crystal  symmetry  method  optical dielectric constant (real part, 633 nm)  Im(ε) at 633 nm
Sr2Ga3Si  P-6m2  r²SCAN  7.3  8.7
LaPd8Au4  I4/mmm  r²SCAN  -0.70  21
RbAg2Br6  C2/m, No. 12  r²SCAN+rVV10  1.6  1.7
Ti2S  Pnnm, No. 58  r²SCAN  -0.20  23